AgMnF₆ (space group #148) was studied in HSE06, where its calculated band gap equals 1.79 eV.
GaPt₂CaSi (space group #129) was studied in PBEsol, where its formation energy equals -0.95 eV per atom.
PdNiCo₂ (space group #11) was studied in BEEF-vdW, where its magnetic moment equals 1.10 μB per atom.
Within r2SCAN, BaSbAs (space group #11) (+0.5% uniaxial strain along [001]) is found to have a longest distance from Sb to its first shell of neighbours of 2.904 Å and a mean transverse strain of -0.131 %.
Within r2SCAN, PbGeAs₂ (space group #115) is found to have a density of states within about 0.2 eV of the Fermi level of 0.397 states/eV per atom and a mean Fermi velocity of 5.595 10⁵ m/s.
Within PBEsol, OsSc₂LiO₆ (space group #14) is found to have a calculated band gap of 0.00 eV.
Rb2TaBr6 (space group Fm-3m) was studied in HSE06, where its formation energy equals -1.44 eV per atom.
Within PBEsol+U, InMnAgTe₃ (space group #8) (spins parallel) is found to have a volume of 32.7 Å³ per atom.
Hf₂CaBa₃O₈ (space group #164) was studied in HLE17, where its electron effective mass equals 0.54 electron masses.
Within PBEsol, Ti2Te (space group P63/mmc) is found to have a bulk modulus of 104 GPa.
Within PBEsol, GaAl5P6 (space group P31m) is found to have a static dielectric constant of 10.9.
Within LDA, Hf5Ni4Ge (space group P4/mmm) is found to have a density of states within about 0.2 eV of the Fermi level of 0.801 states/eV per atom.